Calculated properties

According to DFT (r2SCAN), germanium monohydride (I213, cubic) has a ΔEf of 0.12 eV atom⁻¹.

According to DFT-PBE, Ta3Nb2VSi2 (C2) has a ΔEf of -0.38 eV atom⁻¹.

According to DFT (r2SCAN), Au2In3Sb (Cmmm, orthorhombic) has a ΔEf of -0.20 eV atom⁻¹.

At the DFT (r2SCAN) level, RbKPd2F6 (Pmma, orthorhombic) shows a ΔEf of -2.13 eV atom⁻¹.

At the DFT (r2SCAN) level, NaCuTe (P-43m, cubic) shows a ΔEf of -0.38 eV atom⁻¹.

At the DFT (r2SCAN) level, LiNdTiO4 (P4/nmm, tetragonal) shows a ΔEf of -3.31 eV atom⁻¹.

At the optB86b-vdW level, PdSeS (P21) shows a ΔEf of -0.27 eV atom⁻¹.

At the DFT-PBE level, ScNiGa (Imm2, orthorhombic) (treated as non-magnetic) shows a ΔEf of -0.61 eV atom⁻¹.

According to DFT-PBE, marcasite-type manganese diantimonide (Pnnm, orthorhombic) has a ΔEf of 0.01 eV atom⁻¹.

At the r2SCAN+U level, CsFeTiO4 (R-3m) shows a ΔEf of -2.41 eV atom⁻¹.

At the r2SCAN+U level, GaAl2CrO6 (Cm, monoclinic) shows a ΔEf of -2.79 eV atom⁻¹.

According to DFT-PBE, MgNb2B5 (Cmcm, orthorhombic) has a ΔEf of -0.54 eV atom⁻¹.